Computed values

Task: estimate the r²SCAN+rVV10 result for the etch step *Ru + *F → RuF(g) (the Ru is an adatom, and takes F from the terrace) on Ru(10-10) with 1.1 F per nm² on its terrace (0.92 nm² cell) (remark: not checked against measurements; r2SCAN+rVV10's magnetism here may be an artefact; the open-shell product is less sure).
Answer: ΔE_r for forming the separated products 5.94 eV, desorption energy of the volatile product 5.89 eV and E_des of the product from its lowest-energy adsorbed state found 6.24 eV

Task: estimate the RPBE//r²SCAN+rVV10 result for the reaction AsH2* → AsH* + H* (decomposition of an adsorbed fragment; the group's H moves to a surface As atom that is three or more bonds from its site) at two bonded surface atoms (Al-AsH2 and As-H) on otherwise clean AlAs(110) (1.36 nm² cell) (remark: not checked against measurements).
Answer: energy of reaction 0.95 eV

Q: What does rev-vdW-DF2 give for the reaction WF6* + AlH3* → WF5* + AlH3F* on W(110) (remark: this method puts whole depositions too far uphill; an adsorbed state has a lower form, perhaps behind a barrier)?
A: The energy of reaction with all species adsorbed separately is -2.95 eV.

Q: What does r²SCAN+rVV10//rev-vdW-DF2 give for the cyclo[CH(SiI)CHCHCHCH]* → cyclo[CH(Si)CHCHCHCH]* + I* step on NiSi(010) (mixed Ni/Si termination, axes b < a < c) (remark: not checked against measurements)?
A: The energy of reaction with all species adsorbed separately is -0.14 eV.

Task: estimate the optB88-vdW//rev-vdW-DF2 result for the reaction CH2CH(CH2)NH* → CH2CH(CH2)N* + H* on Al-terminated NiAl(100) (remark: not checked against measurements).
Answer: energy of reaction with all species adsorbed separately 0.21 eV

Task: estimate the optB88-vdW//rev-vdW-DF2 result for the surface reaction SiH2I2* → SiH2I* + I* on silicon-terminated NiSi2(111) precovered with 1.7 PF3/nm² (surface cell area 1.15 nm²) (remark: not checked against measurements; an adsorbed state may be short-lived).
Answer: energy of reaction with all species adsorbed separately -1.25 eV

Q: What does rev-vdW-DF2//r²SCAN+rVV10 give for the reaction O-V(NMe2)3* → O-VH(NMe2)2* + MeN=CH2 (β-hydride elimination; following O-H* + V(NMe2)4 → O-V(NMe2)3* + HNMe2; the grafted V is bonded to one O of the surface) on α-cristobalite SiO2(101) with 4.9 single Si-OH groups per nm² (1.63 nm² surface cell) (remark: not checked against measurements; the initial surface has a lower form; the reference surface isn't in its lowest form)?
A: The ΔE to the non-interacting products (reaction energy) is 2.05 eV, the reaction energy to the separated products at the best site found is 1.93 eV and the surface reaction energy excluding product desorption is 1.24 eV.

Task: estimate the RPBE//rev-vdW-DF2 result for the H dissociation step AlH(N(CH3)2)(ad) → Al(N(CH3)2)(ad) + H(ad) on the Al/Ru-terminated RuAl(110) slab (remark: this method puts whole depositions too far uphill).
Answer: energy of reaction with all species adsorbed separately 0.12 eV

Q: What does rev-vdW-DF2//r²SCAN+rVV10 give for the reaction Ga(CH3)3(g) → Ga(CH3)2* + CH3* (dissociative adsorption) at two neighbouring atoms of a step's edge (bare Si and bare Si) on otherwise H-covered Si(001)-(2×1) with SB steps (nonrebonded) (4.73 nm² surface cell) (remark: not checked against measurements)?
A: The reaction energy relative to the separated reactants is -2.86 eV.

Q: What does rev-vdW-DF2 give for CH3CH2I(ad) → C2H5(ad) + I(ad) on Cp/Ir(111) (Cp precoverage 1.9 × 10¹⁴ cm⁻²) (surface cell area 1.61 nm²) (remark: not checked against measurements; the layer has a lower arrangement that the search missed)?
A: The energy of reaction with all species adsorbed separately is -1.33 eV.

Q: What does optB88-vdW//rev-vdW-DF2 give for the elementary step N2H4(ads) → NH2NH(ads) + H(ads) on Mo(110) at a toluene precoverage of 1.1 nm⁻² (surface cell area 1.75 nm²) (remark: not checked against measurements)?
A: The energy of reaction with all species adsorbed separately is -1.32 eV.

Q: What does HSE06-D3(BJ)//r²SCAN+rVV10 give for the reaction O-H* + O-TiCl3* → (O)2TiCl2* + HCl (later ligand exchange; following O-H* + TiCl4 → O-TiCl3* + HCl; the grafted Ti is bonded to one O and two OH of the surface) on hydroxylated hexagonal La2O3(0001), with 10.0 OH per nm² (1.20 nm² cell) (remark: not checked against measurements)?
A: The ΔE to the non-interacting products (reaction energy) is 1.50 eV.